Computed values

We ran r2SCANh on KInO2 [No. 166] and found that its volume is 14.3 Å³/atom.

We ran r2SCAN on CdZn3Se4 [No. 121] and found that its bulk modulus is 61 GPa.

When In4SnTe7 [No. 7] is calculated with r2SCAN+rVV10, the volume is 38.4 Å³/atom.

We ran r2SCAN+rVV10, with independent particles on chalcopyrite CdSnSb2 and found that its film's extinction coefficient k at 193 nm is 2.07 and its film's refractive index n at 193 nm is 0.84.

When pyrochlore Sm2Ti2O7 is calculated with r2SCAN, the formation energy is -3.60 eV/atom.

When Lu2Pt2O7 [Fd-3m] is calculated with r2SCANh, the volume is 11.6 Å³/atom.

We ran phonons alone in r2SCAN, at 300 K on Hf2ZrC2 [No. 12] and found that its mean free path of electrons at 300 K in r2SCAN is 9.1 nm.

When CsPt2P2 [I4/mmm] is calculated with r2SCAN, the magnetic moment is 0.00 μB/atom.

We ran r2SCAN+rVV10 on Rh2GeAs [Pmc21] and found that its bulk modulus is 185 GPa.

When MgMnTe2 [No. 115] is calculated with r2SCAN+rVV10, the magnetic moment is 0.00 μB/atom.

We ran HSE06 on BaCdPF [P4/nmm] and found that its formation energy is -1.95 eV/atom.

When BaCoTeO6 [No. 149] is calculated with PBEsol+DMFT at 600 K with no U on the anions, paramagnetic, from the conductivity under 0.5 eV (remark: as a metal, which may be false), the plasma energy of the conductivity under 0.5 eV by DMFT is 0.57 eV.